Simulation summary

[r²SCAN] GeMg₃Rh₄ (space group P4/mmm, No. 123): colour CIELAB (L*) = 79, colour CIELAB (a*) = 0.00, colour CIELAB (b*) = 5, colour CIELAB (C*) = 5
[r²SCAN] Cu2AsSeS2 (space group Cmc21): colour CIELAB (L*) = 61, colour CIELAB (a*) = -3, colour CIELAB (b*) = -6, colour CIELAB (C*) = 7
[r²SCAN] B₂Co₂La (space group I4/mmm, No. 139): colour CIELAB (L*) = 74, colour CIELAB (a*) = 1, colour CIELAB (b*) = 7, colour CIELAB (C*) = 7
[r²SCAN] As₃SeZr₂ (space group P4mm, No. 99): colour CIELAB (L*) = 78, colour CIELAB (a*) = -3, colour CIELAB (b*) = 2, colour CIELAB (C*) = 4
[r²SCAN] Cu₅In (space group Cmmm, No. 65): colour CIELAB (L*) = 84, colour CIELAB (a*) = 13, colour CIELAB (b*) = 16, colour CIELAB (C*) = 21
[r²SCAN] In₃LaPd₂ (space group P6/mmm, No. 191): colour CIELAB (L*) = 74, colour CIELAB (a*) = 11, colour CIELAB (b*) = 5, colour CIELAB (C*) = 12
[r²SCAN] Ir₆MoTa (space group P6̄m2, No. 187): colour CIELAB (L*) = 82, colour CIELAB (a*) = 0.00, colour CIELAB (b*) = -1, colour CIELAB (C*) = 1
[r²SCAN] HfRh₄Zn₃ (space group R3̄m, No. 166): colour CIELAB (L*) = 76, colour CIELAB (a*) = 2, colour CIELAB (b*) = 4, colour CIELAB (C*) = 4